## B4 ZnO, N_O–N_O pair, charge +1, spin 1/2, about C1 symmetry, nucleus: Zn with 3 O at 1.92 to 1.93 Å and 1 N at 2.11 Å, 2.82 Å from the atom with the most spin
DD-PBE0 on HSE06 geometries results
remark: this charge is never the stable one; the isotropic part lacks core polarization
isotropic hyperfine coupling constant of ⁶⁷Zn: 26.6 MHz
b(⁶⁷Zn) (hyperfine convention A∥ = a + 2b): 3.12 MHz